First-principles data

hybrid DFT (HSE06) predicts that RbGdSe4 (P4/nbm) has a calculated Eg^dir of 2.16 eV.
hybrid DFT (HSE06) predicts that LiBaGaO3 (Cmcm) has a calculated Eg^dir of 4.89 eV and a calculated SOC-corrected band gap of 4.89 eV.